DFT results

Bi$_2$YLa (R-3m) by r²SCAN+rVV10 → permittivity at 633 nm (ε1) 10, permittivity at 633 nm (ε2) 12